alpha-aluminum(III) oxide, Al-site As, charge +1, spin 1/2, about C3 symmetry, nucleus: Al with 6 O at 1.83 to 1.98 Å, 3.53 Å from the atom with the most spin, mean of 3 alike by r2SCAN on HSE06 geometries (remark: this charge is never the stable one; the isotropic part lacks core polarization) → a_iso(²⁷Al) 1.22 MHz, ²⁷Al anisotropic hyperfine constant b (A∥ = a + 2b) 0.74 MHz